non-crystalline InGaZnO4 formed by cooling at 3 kelvin per picosecond, O atom (bonded to 1 In, 1 Ga and 1 Zn; 2.48 Å from the defect) at an O vacancy holding one H (charge -1; as H on metal; the missing O was bonded to 1 In, 1 Ga and 2 Zn; nearest metals Zn at 1.6 Å, Zn at 1.9 Å, Ga at 2.2 Å, In at 2.6 Å and Ga at 3.0 Å)
functional: HSE06 on r2SCAN geometries
remark: such values missed their lab check; a learned potential made the glass; metals trap two of the electrons, and in HSE06 such forms are almost never as stable as charge +1
NQCC C_Q for ¹⁷O: 4.81 MHz

R3m-phase InGaZnO4 doped on the Ga site at Ge/(Ge + Ga) = 25 at.% (3.1×10²¹ Ge atoms/cm³), non-SOC calculation, crystal with distinct Ga and Zn layers, ordered array of charge-neutral dopants, undoped lattice constants from r2SCAN
functional: LAK on r2SCAN geometries
remark: not checked against measurements
change in VBM energy due to doping, with the host atom cores as reference: -0.132 eV
band-unfolding weight of the VBM state: 98 %
Ge contribution to the valence band maximum: 0.1 %
CBM shift upon doping, with host-core alignment: -0.282 eV
spectral weight retained by the conduction band edge: 97 %
projection of the CBM state onto Ge: 8.1 %

gaseous CF2Br2⁻, doublet, anion of: dibromodifluoromethane
functional: ωB97X-D3(BJ)
lowest Hirshfeld spin population on a single Br atom: 0.19
maximum Hirshfeld net spin (α − β) at any one bromine centre: 0.34

pristine Ru(0001), reaction Hf(NO3)4 → HfN4O12* (with its ring open) at a full inhibitor layer of acetic acid (bound by AcOH → C2H3O2* + ½ H2; 7.6 per nm²), less one molecule per cell,, 1.57 nm² supercell, gas pressure 10 Pa
functional: transition-state theory on rev-vdW-DF2//r2SCAN+rVV10
remark: not checked against measurements; from a constrained structure, not a true saddle; the adsorbed precursor is ionized, so this holds only at about one per cell; the top may be a constrained point on the way into the layer; with estimated vibrations
log10 of the site-normalized net reaction rate in s⁻¹ at 150 °C, with competing channels neglected: -1.5
log10 of the site-normalized net reaction rate in s⁻¹ at 250 °C, with competing channels neglected: -1.5
log10 of the site-normalized net reaction rate in s⁻¹ at 350 °C, with competing channels neglected: -1.6

the reaction HN(CH3)2* → N(CH3)2* + H* on Ir(111)
functional: harmonic transition-state theory on RPBE//rev-vdW-DF2
log10 of the forward rate constant in s⁻¹ at 200 °C: 3.0
log10 of the forward rate constant in s⁻¹ at 300 °C: 4.8
log10 of the forward rate constant in s⁻¹ at 400 °C: 6.1
log10 of the reverse reaction rate per site in s⁻¹ at unit coverages and 300 °C: 8.1
log10 of the probability of reaction per surface impingement from the gas at 300 °C: -8.6

polar orthorhombic (Pca21) Hf0.5Zr0.5O2 with Sc on 6.25% of the cation sites and compensating vacancies on 1.56% of the O sites, (111) film at -1% biaxial strain, one quasi-random Hf15Zr15Sc2O63 cell, uniform polarization reversal through the tetragonal structure
functional: LDA
remark: the same calculation in r2SCAN+rVV10 missed its lab check; real films switch at far lower fields
intrinsic switching field from the maximum slope of the energy path, forward: 10.8 MV/cm
ideal coercive field from the steepest point of the switching energy profile, backward: 10.3 MV/cm

the gas-phase dissociative electron attachment e⁻ + SiCl3(NiPr2) → SiCl2(NiPr2) + Cl⁻
functional: ωB97M-V//ωB97X-D3(BJ)
remark: not checked against measurements
thermodynamic threshold energy at 0 K: 1.26 eV

Σ17 (334)[1-10] symmetric tilt grain boundary in CsCl-type RuAl
functional: r2SCAN + Landauer transport
remark: this method missed its lab check on pure metals' clean boundaries
Sharvin-corrected specific resistance: 0.942 fΩ m²
average reflection probability R: 56.6 %
conductance per area from the Landauer formula: 0.6008 ×10¹⁵ S/m²

clean TiN(100), reaction Ru(tmm)(CO)3 → Ru(tmm)(CO)2* + CO* (Ru(tmm)(CO)3 = tricarbonyl(trimethylenemethane)ruthenium) at a full inhibitor layer of pyridine (bound by pyridine → C5H4N* + ½ H2; 4.5 per nm²), 1.78 nm² supercell, gas pressure 10 Pa
functional: transition-state theory on r2SCAN+rVV10
remark: not checked against measurements; an unconfirmed saddle; its electronic state is in doubt; the top may be a constrained point on the way into the layer; with estimated vibrations
Arrhenius parameter Ea for the rate constant from the adsorbed state at 250 °C: 1.76 eV
log10 A (s⁻¹), reaction from the adsorbed state, 250 °C: 11.3
common logarithm of the forward reaction rate coefficient (per second, from the adsorbed state) at 250 °C: -5.6
common logarithm of the rate coefficient for the reverse process (per second) at 250 °C: 7.5
log10 of the forward turnover frequency in s⁻¹ at 250 °C, neglecting the reverse reaction: -16.1

gaseous YH3, name: yttrium trihydride
functional: ωB97X-D3(BJ)
Y–H interatomic distance (central atom to ligand): 1.993 Å
θ(H–Y–H): 120 degrees

L12 TaRh3
functional: r2SCAN + Boltzmann transport
remark: this method missed its lab check
phonon-limited electrical resistivity at 295 K: 8.28 uOhm cm
phonon-limited electrical resistivity at 373 K: 10.7 uOhm cm
phonon-limited electrical resistivity at 673 K: 20.1 uOhm cm

amorphous SiO2, one H2 molecule, at one cell's lowest site, centred 3.04 Å from the nearest atom of the undisturbed glass, closest contact H to O 2.75 Å, at rest
functional: r2SCAN+rVV10
remark: a learned potential made the glass
harmonic vibrational frequency of the guest's highest mode with the glass atoms frozen: 4340 cm^-1
2nd highest harmonic normal-mode frequency of the gas species with the glass network fixed: 310 cm^-1
guest harm. vib. freq. (3rd highest, glass fixed): 240 cm^-1
4th highest guest harmonic frequency in the frozen-host approximation: 220 cm^-1
5th highest guest harmonic frequency in the frozen-host approximation: 120 cm^-1

hydroxylated wurtzite ZnO(10-10), with 3.0 terminal OH, 3.0 bridging OH and 3.0 H2O per nm², band of the wag of OH2 bonded to Zn (mixed with the rock of OH2 bonded to Zn; 4 modes per cell), 1.3 nm² cell
functional: r2SCAN+rVV10
remark: not checked against measurements
infrared intensity per cell for polarization perpendicular to the surface: 240 km/mol

CuAu-ordered Ga0.5Al0.5As, C-on-As substitution (C_As), ordered phase of the alloy
functional: HSE06
d_min(C–Al), q = -1: 2.01 Å
magnitude of the C displacement from its lattice site for defect charge -1: 0.03 Å

reaction CH2C(O)CHC(CH)O* + O* → CH2C(O)CHC(C)O* + OH* on the Rh(211) surface
functional: optB88-vdW//rev-vdW-DF2
remark: the same calculation in rev-vdW-DF2 missed its lab check
activation barrier from reactants adsorbed at infinite separation: 1.49 eV

ML MoS2, one impact of a neutral 25 eV Ar atom, incident along the normal, on a line that passes 1.44 Å from S at the top and 1.89 Å from S at the top, slab at 0 K
functional: r2SCAN molecular dynamics
remark: not checked against measurements; one trajectory, not a mean
final number of broken substrate bonds: 0.00

gaseous C2F5COF, name: pentafluoropropionyl fluoride
functional: B2GP-PLYP-D3(BJ)//ωB97X-D3(BJ)
first vertical ionization energy: 12.98 eV
adiabatic ionisation energy: 12.15 eV
EA_adiab: 0.66 eV

O_Rh in RhSi(011) (structure type MnP, Si termination, depth 0.8 Å), axis convention b < a < c, O relaxes away from the substitutional site
functional: BEEF-vdW on rescaled rev-vdW-DF2 geometries
remark: the same calculation in rev-vdW-DF2 missed its lab check on pure metals
E_f(O_Rh) referenced to H2O(g) − H2(g) and solid Rh: 1.77 eV
ΔE_seg (this site minus the equivalent site at 3.3 Å depth): -0.89 eV

Ge0.875Sn0.125 (001) 2x1, clean, fully strained to Ge, in-plane strain −1.9%, reaction PH3(g) → PH2* + H* (dissociative adsorption) at the two atoms of one dimer (bare Ge and bare Ge), lateral cell area of 2.56 nm²
functional: rev-vdW-DF2//r2SCAN+rVV10
remark: r2SCAN+rVV10 missed its lab check on barriers; one random arrangement of the alloy
activation barrier relative to the adsorbed state: 0.90 eV
apparent activation energy (TS relative to the separated reactants): 0.10 eV
reverse activation energy: 1.25 eV

the aqueous cleavage of the Si-O bond of Si(OH)3-OSi(OH)3 (a cluster model of SiO2) by F⁻, 6 further explicit waters, etchant at 1 mol/L, associative path
functional: ωB97M-V/C-PCM//B3LYP-D4
remark: this method missed its lab check
ΔG‡(25 °C, largest rise from reactants or any earlier minimum): 61.3 kJ/mol
log₁₀(k_TST/s⁻¹) per bond (25 °C, [etchant] = 1 M): 2.1

Mo_Pd in the outermost atomic layer of Pd(100)
functional: rev-vdW-DF2
Δz of Mo from the topmost clean-surface atoms (positive outward): -0.25 Å
Mo displacement from the ideal lattice site: 0.25 Å
minimum Mo–Pd interatomic distance: 2.58 Å
partial charge on Mo from Bader analysis: 0.99 e
maximum host-atom displacement Δr_max: 0.21 Å

monoclinic gallium oxide, As-on-O substitution (As_O), O site surrounded by 3 Ga atoms averaging 1.91 Å away, m_tot(q = 0) = 1 μB, m_tot(q = -1) = 0 μB
functional: r2SCAN
remark: one charge is never the lowest (negative U); such values missed their lab check
structural relaxation energy of the q = 0 state from the atomic positions of the q = -1 state: 0.95 eV
Huang–Rhys factor in charge state 0, starting from the geometry of charge state -1: 33
energy of the effective phonon mode at charge 0, 1D configuration coordinate for the 0/-1 transition: 22 meV
structural relaxation energy of the q = -1 state from the atomic positions of the q = 0 state: 1.01 eV
Huang–Rhys factor in charge state -1, starting from the geometry of charge state 0: 32
energy of the effective phonon mode at charge -1, 1D configuration coordinate for the 0/-1 transition: 25 meV

amorphous GeSe2, reaction Se-Se + HF → Se-F + H-Se of one molecule with one Se-Se bond, at one 2.41 Å bond picked for a low transition state and for a low product, with the attacked Se bonded to 1 Ge and 1 Se, and the leaving Se to 1 Ge and 1 Se at an angle of 86° to the bond
functional: r2SCAN on r2SCAN+rVV10 geometries
remark: not checked against measurements; a learned potential made the glass
encounter complex energy relative to the infinitely separated molecule and glass: -0.41 eV

gaseous MoCl3(OEt)⁻, quartet, anion of: trichloro(ethoxo)molybdenum
functional: ωB97X-D3(BJ)
length of the shortest bond between central Mo and ligand Cl: 2.328 Å
longest center-to-ligand Mo–Cl distance: 2.406 Å
distance between the molybdenum and oxygen atoms: 1.898 Å
narrowest Cl–Mo–Cl angle: 97 degrees
largest chlorine–molybdenum–chlorine bond angle: 148 degrees
Cl-Mo-O bond angle (min.): 96 degrees

surface reaction Mo(NH)Br2(ads) + H(ads) → Mo(NH)Br(ads) + HBr(ads) on Mo/N-terminated β-Mo2N(001)
functional: harmonic transition-state theory on RPBE//rev-vdW-DF2
remark: close to its periodic image, so may depend on the cell's size; probably too high; no saddle, and the path may rise further
log10 of the forward rate coefficient in s⁻¹ per surface site at 200 °C, for unit coverages of the reactants: -7.6
log10 of the forward rate coefficient in s⁻¹ per surface site at 300 °C, for unit coverages of the reactants: -3.7
log10 of the forward rate coefficient in s⁻¹ per surface site at 400 °C, for unit coverages of the reactants: -0.9
log10 of the reverse reaction rate per site in s⁻¹ at unit coverages and 300 °C: 6.7

the reaction Ti(N(CH3)2)2* + H* → Ti(N(CH3)2)* + HN(CH3)2* on Al-terminated γ-TiAl(110)
functional: harmonic transition-state theory on rev-vdW-DF2
remark: this method missed its lab check on barriers; the saddle is only one stage's, and another may be higher; DFT didn't follow the whole path
log10 of the forward rate coefficient in s⁻¹ per surface site at 200 °C, for unit coverages of the reactants: -4.4
log10 of the forward rate coefficient in s⁻¹ per surface site at 300 °C, for unit coverages of the reactants: -1.2
log10 of the forward rate coefficient in s⁻¹ per surface site at 400 °C, for unit coverages of the reactants: 1.1
log10 of the reverse reaction rate per site in s⁻¹ at unit coverages and 300 °C: 9.8

bare C54-TiSi2(001), surface Ti atom (bonded to 8 Si; 0.1 Å below the surface's top heavy atom; one of 8 alike)
functional: PBEsol ΔSCF on r2SCAN+rVV10 geometries
remark: its lab check passed, but had no case like this; the thin slab distorts; the surface is metastable, as it has a lower form
titanium 2p3/2 core-electron binding energy shift (ΔCEBE) from the same level in the substrate: 0.36 eV

bulk tetragonal (P42/nmc) Hf0.5Zr0.5O2
functional: r2SCAN+rVV10
remark: not checked against measurements
volume per cation: 33.19 Å³
E − E(bulk monoclinic P21/c): 94.9 meV per cation

gaseous MoO2Cl⁻, triplet, anion of: chlorodioxomolybdenum
functional: ωB97X-D3(BJ)
remark: a ground state's spin is unsure
Mo–O interatomic distance (central atom to ligand): 1.722 Å
distance between the molybdenum and chlorine atoms: 2.392 Å
angle between the Mo–Cl and Mo–O bonds: 118 degrees
θ(O–Mo–O): 124 degrees

the gas-phase dissociative ionization e⁻ + SiMeBr2 → SiBr2⁺ + CH3 + 2 e⁻
functional: CCSD(T)//ωB97X-D3(BJ)
remark: not checked against measurements
thermodynamic threshold energy at 0 K: 11.28 eV

the gas-phase dissociation GaMe2(OEt) → GaMe(OEt) + CH3
functional: ωB97M-V//ωB97X-D3(BJ)
remark: not checked against measurements
bond cleavage energy at 0 K: 3.21 eV

clean CoO(100), reaction Co* + 2 Hacac(g) → Co vacancy holding 2 H + Co(acac)2(g) at a top Co atom (originally bonded to 5 O), A = 1.42 nm² per surface cell
functional: r2SCAN+rVV10
remark: this method missed its lab check on which materials etch; a structure isn't fully relaxed; another spin state is close in energy
overall reaction energy per atom removed: -0.48 eV